the CaPd2PAs(100) surface (I4mm, No. 107) (4.2 Å film) was studied in WC (remark: doubtful: it includes the strain energy of another functional's geometry), where its surface formation energy equals 1.0 J m-2.